1. vertical W0.25Mo0.75Se2/BiClTe heterostructure of monolayers: r2SCAN+rVV10 with HSE06 band edges conduction band offset ΔE_c (positive if lower in BiClTe) 0.660 eV
2. vertical ZnPS3/In2Se3-up heterostructure of monolayers: r2SCAN+rVV10 with HSE06 band edges conduction band offset ΔE_c (positive if lower in In2Se3-up) 2.03 eV
3. vertical SnSe2/PtTeS heterostructure of monolayers: r2SCAN+rVV10 with HSE06 band edges conduction band offset ΔE_c (positive if lower in PtTeS) 0.106 eV
4. vertical MoSeTe/WSe2 heterostructure of monolayers: r2SCAN+rVV10 with HSE06 band edges conduction band offset ΔE_c (positive if lower in WSe2) 0.0833 eV
5. vertical Cu2WS4/phosphorene heterostructure of monolayers: r2SCAN+rVV10 with HSE06 band edges conduction band offset ΔE_c (positive if lower in phosphorene) -0.0159 eV
6. vertical In2Se3-oct/MoS2 heterostructure of monolayers: r2SCAN+rVV10 with HSE06 band edges conduction band offset ΔE_c (positive if lower in MoS2) -1.14 eV
7. vertical YOI/ZrNI heterostructure of monolayers: r2SCAN+rVV10 with HSE06 band edges conduction band offset ΔE_c (positive if lower in ZrNI) 1.78 eV
8. vertical ZrS2/WS2 heterostructure of monolayers: r2SCAN+rVV10 with HSE06 band edges conduction band offset ΔE_c (positive if lower in WS2) -1.21 eV
9. vertical PbO/ZrSe3 heterostructure of monolayers: r2SCAN+rVV10 with HSE06 band edges conduction band offset ΔE_c (positive if lower in ZrSe3) 2.55 eV
10. vertical W0.75Mo0.25Te2/WS2 heterostructure of monolayers: r2SCAN+rVV10 with HSE06 band edges conduction band offset ΔE_c (positive if lower in WS2) 0.186 eV
11. vertical SnS2/W0.5Mo0.5Se2 heterostructure of monolayers: r2SCAN+rVV10 with HSE06 band edges conduction band offset ΔE_c (positive if lower in W0.5Mo0.5Se2) -1.21 eV
12. vertical MoSSe/W0.75Mo0.25S2 heterostructure of monolayers: r2SCAN+rVV10 with HSE06 band edges conduction band offset ΔE_c (positive if lower in W0.75Mo0.25S2) 0.245 eV
13. vertical WSeS/MoSeS heterostructure of monolayers: r2SCAN+rVV10 with HSE06 band edges conduction band offset ΔE_c (positive if lower in MoSeS) 0.346 eV
14. SbI3 on In2Se3-tet: r2SCAN+rVV10 with HSE06 band edges conduction band offset ΔE_c (positive if lower in In2Se3-tet) -0.0341 eV
15. vertical WSi2N4/SbI3 heterostructure of monolayers: r2SCAN+rVV10 with HSE06 band edges conduction band offset ΔE_c (positive if lower in SbI3) 1.09 eV
16. vertical SnSe2/ZrS3 heterostructure of monolayers: r2SCAN+rVV10 with HSE06 band edges conduction band offset ΔE_c (positive if lower in ZrS3) -0.392 eV
17. vertical LaOI/SnS2 heterostructure of monolayers: r2SCAN+rVV10 with HSE06 band edges conduction band offset ΔE_c (positive if lower in SnS2) 2.44 eV
18. vertical PtSeTe/WSeS heterostructure of monolayers: r2SCAN+rVV10 with HSE06 band edges conduction band offset ΔE_c (positive if lower in WSeS) 0.215 eV
19. Bi2Te3 on BiOBr: r2SCAN+rVV10 with HSE06 band edges conduction band offset ΔE_c (positive if lower in BiOBr) -0.150 eV
20. vertical LaOCl/PtTe2 heterostructure of monolayers: r2SCAN+rVV10 with HSE06 band edges conduction band offset ΔE_c (positive if lower in PtTe2) 1.72 eV
21. vertical InOCl/CdI2 heterostructure of monolayers: r2SCAN+rVV10 with HSE06 band edges conduction band offset ΔE_c (positive if lower in CdI2) -0.948 eV
22. vertical WSTe/ZrS2 heterostructure of monolayers: r2SCAN+rVV10 with HSE06 band edges (remark: unreliable, as it has next to no gap) conduction band offset ΔE_c (positive if lower in ZrS2) 1.45 eV
23. vertical SnS/PtTe2 heterostructure of monolayers: r2SCAN+rVV10 with HSE06 band edges conduction band offset ΔE_c (positive if lower in PtTe2) 0.810 eV
24. vertical ZrSe2/HgI2 heterostructure of monolayers: r2SCAN+rVV10 with HSE06 band edges conduction band offset ΔE_c (positive if lower in HgI2) -1.02 eV
25. vertical PtSSe/HfSe2 heterostructure of monolayers: r2SCAN+rVV10 with HSE06 band edges conduction band offset ΔE_c (positive if lower in HfSe2) 0.828 eV
26. PtS2 on HfSeS: r2SCAN+rVV10 with HSE06 band edges conduction band offset ΔE_c (positive if lower in HfSeS) 0.454 eV
27. BN on CdPSe3: r2SCAN+rVV10 with HSE06 band edges conduction band offset ΔE_c (positive if lower in CdPSe3) 2.78 eV
28. vertical MgCl2/SnS2 heterostructure of monolayers: r2SCAN+rVV10 with HSE06 band edges conduction band offset ΔE_c (positive if lower in SnS2) 3.17 eV
29. vertical BiClTe/antimonene heterostructure of monolayers: r2SCAN+rVV10 with HSE06 band edges conduction band offset ΔE_c (positive if lower in antimonene) -0.998 eV
30. vertical WSi2N4/W0.25Mo0.75Te2 heterostructure of monolayers: r2SCAN+rVV10 with HSE06 band edges conduction band offset ΔE_c (positive if lower in W0.25Mo0.75Te2) 0.650 eV
31. vertical W0.5Mo0.5S2/HfSe2 heterostructure of monolayers: r2SCAN+rVV10 with HSE06 band edges conduction band offset ΔE_c (positive if lower in HfSe2) 0.737 eV
32. vertical WSi2N4/BiITe heterostructure of monolayers: r2SCAN+rVV10 with HSE06 band edges conduction band offset ΔE_c (positive if lower in BiITe) 1.63 eV